{"compound": "PbGe3S2Te2", "space_group": "R-3m", "method": "MACE-MPA-0 (machine-learned potential)", "elastic stiffness constant C44 [GPa]": 27.74, "VRH Poisson's ratio": 0.340, "aggregate compressional wave velocity VP [km/s]": 3.534, "transverse sound velocity vt of the polycrystalline aggregate [km/s]": 1.741, "θD^el [K]": 198.1}
{"compound": "tetragonal MoB", "method": "PET-OMat-S (machine-learned potential)", "elastic stiffness constant C44 [GPa]": 169.2, "VRH Poisson's ratio": 0.263, "aggregate compressional wave velocity VP [km/s]": 7.773, "transverse sound velocity vt of the polycrystalline aggregate [km/s]": 4.411, "θD^el [K]": 669.3, "measured": "MoB (phase not stated): Debye temperature = 553 K (calorimetric, low-temperature specific heat)"}
{"compound": "TlInF6", "space_group": "R-3", "method": "SevenNet-0 (machine-learned potential)", "elastic stiffness constant C44 [GPa]": 26.94, "VRH Poisson's ratio": 0.179, "aggregate compressional wave velocity VP [km/s]": 2.708, "transverse sound velocity vt of the polycrystalline aggregate [km/s]": 1.692, "θD^el [K]": 217.5}
{"compound": "MnCo2PdNi4", "space_group": "P-4m2", "method": "SevenNet-l3i5 (machine-learned potential)", "elastic stiffness constant C44 [GPa]": 111.9, "VRH Poisson's ratio": 0.321, "aggregate compressional wave velocity VP [km/s]": 5.695, "transverse sound velocity vt of the polycrystalline aggregate [km/s]": 2.923, "θD^el [K]": 431.1}
{"compound": "ordered Ga0.5Al0.5As0.75Sb0.25", "space_group": "R3m", "system": "in the Ga2Al2P3Sb lattice", "method": "PET-MAD-S 1.6 (machine-learned potential)", "elastic stiffness constant C44 [GPa]": 32.56, "VRH Poisson's ratio": 0.317, "aggregate compressional wave velocity VP [km/s]": 5.251, "transverse sound velocity vt of the polycrystalline aggregate [km/s]": 2.718, "θD^el [K]": 321.3}
{"compound": "PtCo2Ge2", "space_group": "P4/mbm", "method": "MACE-MPA-0 (machine-learned potential)", "elastic stiffness constant C44 [GPa]": 35.09, "VRH Poisson's ratio": 0.426}
{"compound": "ordered Mg0.25Cd0.75S0.5Se0.5", "space_group": "R3m", "method": "SevenNet-l3i5 (machine-learned potential)", "elastic stiffness constant C44 [GPa]": 13.95, "VRH Poisson's ratio": 0.350, "aggregate compressional wave velocity VP [km/s]": 3.945, "transverse sound velocity vt of the polycrystalline aggregate [km/s]": 1.895, "θD^el [K]": 210.8}
{"compound": "ordered Mo0.5W0.5Ir3Ge4", "space_group": "R3", "method": "MACE-MPA-0 (machine-learned potential)", "elastic stiffness constant C44 [GPa]": 36.02, "VRH Poisson's ratio": 0.274, "aggregate compressional wave velocity VP [km/s]": 2.846, "transverse sound velocity vt of the polycrystalline aggregate [km/s]": 1.589, "θD^el [K]": 213.0}
{"compound": "Cs3SF", "space_group": "Pm-3m", "method": "WC", "elastic stiffness constant C44 [GPa]": 6.03, "VRH Poisson's ratio": 0.295, "aggregate compressional wave velocity VP [km/s]": 2.788, "transverse sound velocity vt of the polycrystalline aggregate [km/s]": 1.502, "θD^el [K]": 153.1}
{"compound": "Ta4Cu", "space_group": "I4/m", "method": "PET-OMat-S (machine-learned potential)", "elastic stiffness constant C44 [GPa]": 64.68, "VRH Poisson's ratio": 0.386, "aggregate compressional wave velocity VP [km/s]": 3.950, "transverse sound velocity vt of the polycrystalline aggregate [km/s]": 1.702, "θD^el [K]": 221.5}
{"compound": "Ba2TaO4", "space_group": "I4/mmm", "method": "MACE-MPA-0 (machine-learned potential)", "elastic stiffness constant C44 [GPa]": 39.62, "VRH Poisson's ratio": 0.247, "aggregate compressional wave velocity VP [km/s]": 4.211, "transverse sound velocity vt of the polycrystalline aggregate [km/s]": 2.440, "θD^el [K]": 314.2}
{"compound": "Au3AgIn2", "space_group": "P3m1", "method": "PET-OMat-S (machine-learned potential)", "elastic stiffness constant C44 [GPa]": 37.67, "VRH Poisson's ratio": 0.412}
{"compound": "ordered In0.5Ga0.5Se0.5Te0.5", "space_group": "P-6m2", "method": "MACE-MPA-0+D3(BJ) (machine-learned potential)", "elastic stiffness constant C44 [GPa]": 12.96, "VRH Poisson's ratio": 0.263}
{"compound": "YScSe", "space_group": "P4/nmm", "system": "in the YScTe lattice", "method": "PET-MAD-S 1.6 (machine-learned potential)", "elastic stiffness constant C44 [GPa]": 30.48, "VRH Poisson's ratio": 0.304, "aggregate compressional wave velocity VP [km/s]": 3.983, "transverse sound velocity vt of the polycrystalline aggregate [km/s]": 2.113, "θD^el [K]": 239.9}
{"compound": "BaCa3Mg4Bi4H4", "space_group": "I4mm", "method": "PBEsol", "elastic stiffness constant C44 [GPa]": 27.30, "VRH Poisson's ratio": 0.229, "aggregate compressional wave velocity VP [km/s]": 3.592, "transverse sound velocity vt of the polycrystalline aggregate [km/s]": 2.129, "θD^el [K]": 249.2}
{"compound": "LaCuCdAs2", "space_group": "P3m1", "method": "PET-OMAD-S (machine-learned potential)", "elastic stiffness constant C44 [GPa]": 2.49, "VRH Poisson's ratio": 0.394}